Q: What does PBE0-D3(BJ)/SMD//B3LYP-D4 give for the cleavage of the Al–N bond by HCl in water for the Al(OH)2(H2O)-NHAl(OH)2(H2O) cluster model of AlN (3 extra explicit H2O, [preassociated etchant] = 1 M, direct route, no adduct) (remark: this method missed its lab check; the change with temperature is unreliable; the metal has fewer neighbors than in many solids, so may react far more easily than its film; the metal may hold too few waters; ωB97M-V's barriers on metals are below measured ones; forms with a further bridge, which can be much lower, were left out)?
A: The lg(k/s⁻¹) per bond from Eyring theory at 80 °C and c(preassociated etchant) = 1 mol/L is 4.2.